crystal & case & method & remark & isotropic HFCC for ¹³C [MHz] & ¹³C anisotropic hyperfine parameter b (A∥ = a + 2b) [MHz] \\
\hline
diamond (carbon) & substitutional Rh atom, charge 0, spin 1/2, about C3v symmetry, nucleus: C with 4 C at 1.52 to 1.55 Å, 2.26 Å from the atom with the most spin, mean of 3 alike & r2SCAN on HSE06 geometries & in a test radical the isotropic part was over 25% off the all-electron value & 42.1 & 3.19 \\
4H-silicon carbide & pair made of Cl on the C site and a F interstitial, 4H polytype, charge -1, spin 1/2, on the hexagonal site of C, about C1 symmetry, nucleus: C with 4 Si at 1.87 to 1.89 Å, 4.39 Å from the atom with the most spin & r2SCAN on HSE06 geometries & in a test radical the isotropic part was over 25% off the all-electron value & 20.4 & 1.56 \\